Calculated properties

HSE06@PBE predicts that a neutral Ga vacancy in InGa2N3 (No. 119) (periodic cell with 30 atoms) (remark: doubtful) has a calculated widest gap near the Fermi level of 0.542 eV.